{"compound": "overall reaction RuF₅(g) + (5/2) SiH(CH₃)₃(g) → Ru(s) + (5/2) SiF(CH₃)₃(g) + (5/2) HF(g)", "method": "CCSD(T) with measured sublimation enthalpies", "heat of reaction at 298 K (ΔH) [eV]": -9.77}
{"compound": "bare monoclinic HfO2(-111)", "system": "C atom (bonded to 2 H, C and Ga; C-C 1.53 Å, C-Ga 2.00 Å) of intact adsorbed GaEt3, coverage 0.76 per nm²", "method": "r²SCAN+rVV10", "min. C-H bond distance [angstrom]": 1.09, "max. C-H bond distance [angstrom]": 1.10, "height above the topmost non-hydrogen atom of the adsorbate-free surface [angstrom]": 1.9}
{"compound": "conversion of H₂O* + O* to 2 OH* on the Si-terminated NiSi₂(111) slab", "method": "r²SCAN+rVV10//rev-vdW-DF2", "remark": "not checked against measurements", "reaction energy for separately adsorbed reactants and products [eV]": -2.21}
{"compound": "CHCCCH₂CHCO(ads) → CHCH₂CCCH(ads) + CO(ads) on Rh(211)", "method": "harmonic transition-state theory on rev-vdW-DF2", "remark": "this method missed its lab check on barriers", "log10 k_fwd (s⁻¹) at 200 °C": 8.9, "log10 k_fwd (s⁻¹) at 300 °C": 9.7, "log10 k_fwd (s⁻¹) at 400 °C": 10.2, "log10 of the reverse rate constant in s⁻¹ at 300 °C, per site at unit coverages": 3.5}